Calculated properties

| crystal | system | functional | remark | result |
|---|---|---|---|---|
| gas-phase dissociative electron attachment e⁻ + BCl(OtBu) → BCl + OtBu⁻ | - | ωB97M-V//ωB97X-D3(BJ) | not checked against measurements | thermochemical threshold energy at 0 K 2.34 eV |
| bare W(110) | reaction C6H18NSi2* + H2O → SiMe3(NHSiMe3) + OH* at a full inhibitor layer of hexamethyldisilazane (bound by SiMe3(NHSiMe3) → Si2C6H18N* + ½ H2; 2.0 per nm²), 1.48 nm² cell, gas at 10 Pa | transition-state theory on optB88-vdW//r²SCAN+rVV10 | r2SCAN+rVV10 missed its lab check on layers' densities and losses; a higher saddle may lie on the way; includes a rearrangement of the surface; some of the layer's molecules broke further as it was packed; the loss may only thin the layer | log10 of the net rate per site in s⁻¹, ignoring competing reactions (150 °C) 2.7; log10 of the net rate per site in s⁻¹, ignoring competing reactions (250 °C) 2.7; log10 of the net rate per site in s⁻¹, ignoring competing reactions (350 °C) 2.8; log10 of the net rate per site in s⁻¹, ignoring competing reactions (450 °C) 2.9 |